Calculated properties

* F at the fcc Rh Σ5 (310)[001] symmetric tilt GB, preferred interstitial site, areal solute density 1/0.91 nm⁻²: DFT (r2SCAN) (remark: this method missed its lab check) segregation energy from a substitutional site in bulk Rh (negative if bound) -1.51 eV